With PBEsol on rescaled r²SCAN geometries, we obtain for oxygen trapped by the carbon vacancy in zirconium(IV) carbide (Fm3̄m) (O adjacent to 6 Zr) (remark: not checked against measurements) a binding energy of interstitial O to the vacancy (positive if they attract, without zero-point energy) of 4.47 eV and a binding energy of interstitial O to the vacancy (positive if they attract, with zero-point energy from r2SCAN) of 4.47 eV. With RPBE on rescaled r²SCAN geometries, we obtain for oxygen trapped by the hafnium vacancy in hafnium diboride (P6/mmm) (O adjacent to 1 B) (remark: not checked against measurements) a binding energy of interstitial O to the vacancy (positive if they attract, without zero-point energy) of 1.82 eV and a binding energy of interstitial O to the vacancy (positive if they attract, with zero-point energy from r2SCAN) of 1.85 eV. Calculations on oxygen trapped by the nitrogen vacancy in niobium(III) nitride (P6̄m2) (O coordinated by 6 Nb and 2 N) with DFT-r2SCAN (remark: not checked against measurements) yield a binding energy of interstitial O to the vacancy (positive if they attract, without zero-point energy) of 6.18 eV and a binding energy of interstitial O to the vacancy (positive if they attract, with zero-point energy) of 6.22 eV.